Q: What does r2SCAN+D3(BJ) give for MgIrPtZn (F-43m)?
A: The D(E) averaged from about 0.4 eV below to about 0.4 eV above E_F is 0.269 states/eV per atom.

Q: What does GGA-PBEsol give for the (110) face of half-Heusler TiIrAs (d_slab = 4.2 Å)?
A: The conduction band minimum below the vacuum level is 4.03 eV.

Task: estimate the r2SCAN+SOC result for the (11-20) face of Ta2CN (P-6m2, hexagonal) (d_slab = 4.5 Å).
Answer: D(E) averaged from about 0.2 eV below to about 0.2 eV above E_F 0.649 states/eV per atom

Q: What does GGA-PBEsol give for the (110) face of Fe3Pt2Ni5 (P4/mmm, tetragonal) (d_slab = 3.7 Å)?
A: The mean nearest-neighbour (NN) spacing is 2.414 angstrom, the geometric slab thickness excluding atomic radii is 2.033 angstrom and the minimum interatomic distance is 2.372 angstrom.

Q: What does N12-SX give for the (010) face of Sr2HfTe4 (Pbam, orthorhombic) (d_slab = 6.6 Å)?
A: The ionisation energy is 4.60 eV.

Task: estimate the GGA-PBEsol result for Y5Co2Si (Fmmm).
Answer: D(E) averaged from about 0.4 eV below to about 0.4 eV above E_F 1.026 states/eV per atom

Task: estimate the HSE result for the (100) face of Th2Pd2In (P4/mbm, tetragonal) (d_slab = 7.8 Å) (remark: doubtful: it includes the strain energy of another functional's geometry).
Answer: surface energy per unit area 1.53 J/m^2

Task: estimate the GGA-PBEsol result for MgHgS2 (Pmc21).
Answer: heat of formation -0.79 eV atom⁻¹

Q: What does DFT-LDA give for a neutral In vacancy (site 3 of 5) in In12GaSn3 (P4/mmm) (32-atom cell, from the pure elements) (remark: doubtful: it includes the strain energy of another functional's geometry)?
A: The defect formation energy is 0.42 eV.

Task: estimate the MACE-MPA-0 (machine-learned potential) result for Ta substituting for Pd in L12 PdCu3 (Pm-3m) (1 in 8).
Answer: substitutional energy 1.30 eV

Q: What does HSE give for the point defect Ag_{Pt} in PdPtSn (P-62m, hexagonal) (1 in every 9 substituted)?
A: The D(E) averaged from about 0.4 eV below to about 0.4 eV above E_F is 0.186 states/eV per atom.

Task: estimate the r2SCAN+SOC result for HfNbN (P4/nmm, tetragonal).
Answer: D(E) averaged from about 0.4 eV below to about 0.4 eV above E_F 0.469 states/eV per atom

Task: estimate the r2SCAN-L result for Mn substituting for Ni in HfNi2Si2 (I4/mmm) (1 in 10) (remark: doubtful: it includes the strain energy of another functional's geometry).
Answer: substitutional energy 0.73 eV

Q: What does N12 give for the point defect Sc_{Zr} in ordered BaZr0.5Ti0.5O3 (Fm-3m, cubic) (1 in every 4 substituted) (remark: doubtful: it includes the strain energy of another functional's geometry)?
A: The substitutional energy is 2.31 eV.

Task: estimate the DFT-LDA result for Pb6Se5Te (C2/m, monoclinic) (remark: doubtful: it includes the strain energy of another functional's geometry).
Answer: heat of formation -0.53 eV atom⁻¹

Task: estimate the SevenNet-l3i5 (machine-learned potential) result for a neutral P vacancy (next to 6 Co and 3 Sc) in ScCoP (P31m) (27-atom cell, from the pure elements).
Answer: defect formation energy 3.21 eV

Q: What does HSE give for Pb4SnSSe4 (C2/m, monoclinic)?
A: The computed band gap is 0.50 eV.

Q: What does AM05 give for the (100) surface of MgVGe (P4/nmm) (3.8 Å film)?
A: The D(E) averaged from about 0.2 eV below to about 0.2 eV above E_F is 1.133 states/eV per atom.

Task: estimate the HSE06+D3(BJ) result for ordered GaSe0.375S0.625 (P1, triclinic).
Answer: computed widest band gap in the vicinity of the Fermi level 2.174 eV and computed HOMO-LUMO energy gap ΔE_HL 2.174 eV

Q: What does GGA-PBEsol give for the (11-20) face of Ca4La (R-3m, rhombohedral) (d_slab = 7.6 Å)?
A: The workfunction is 2.79 eV.

Q: What does HSE03 give for the point defect Pd_{Ga} in Mo2GaC MAX phase (P6_3/mmc, hexagonal) (1 in every 8 substituted)?
A: The D(E) averaged from about 0.4 eV below to about 0.4 eV above E_F is 0.468 states/eV per atom.

Task: estimate the HSE12s result for Ti8N4O (P-4m2, tetragonal).
Answer: D(E) averaged from about 0.4 eV below to about 0.4 eV above E_F 0.438 states/eV per atom

Task: estimate the GGA-PBEsol result for the point defect As_{Sb} in filled skutterudite SrRu4Sb12 (1 in every 24 substituted).
Answer: substitutional energy 0.03 eV

Task: estimate the r2SCAN+D4 result for the (001) face of Fr5HF4 (I4/m, tetragonal) (d_slab = 12.3 Å).
Answer: computed band gap 2.96 eV